Calculated properties

When the cell's unreacted Si-H bonds (3, held in place) around the step O-H* + HfCl4 → O-HfCl3* + HCl on Si(100)-2×1 saturated with one OH and one H per dimer (OH groups aligned on one side of the row) (lateral cell size 1.2 nm²) is calculated with PBEsol Born charges (remark: not checked against measurements; rough, from few k-points), the total IR int. of their str. modes (before step, out-of-plane E-field) is 41 km/mol.
We ran PBEsol Born charges on the cell's unreacted O-H bonds (3, held in place) around the step O-H* + Si(nPr)(OMe)3 → O-Si(nPr)(OMe)2* + MeOH on a-SiO2 surface at a coverage of 4.1 OH/nm² (lateral cell size 1.5 nm²) (remark: not checked against measurements; one small patch, and a learned potential made the glass; the product may have lower forms; rough, from few k-points) and found that its total IR intensity of their stretching modes after the reaction step (electric field normal to the surface) is 26 km/mol.